First-principles data

NbTiSi₂ [No. 65] by PBEsol -> E_f -0.50 eV per atom
GeSb₂Te₄ [No. 119] by LAK (remark: doubtful: it includes the strain energy of another functional's geometry) -> E_f 0.15 eV per atom; vs lab value: GeSb2Te4 (layered tetradymite-like, R-3m): formation enthalpy -79.14 kJ/mol, or -0.1172 eV/atom (298 K, silver-saturated, extrapolated from 455-505 K, EMF of galvanic cells)
Ge₄SSe₂Te [No. 6] by r²SCAN (remark: doubtful: it includes the strain energy of another functional's geometry) -> E_f -0.13 eV per atom
MoTi₂Al₆ [No. 21] by SCAN -> E_f -0.18 eV per atom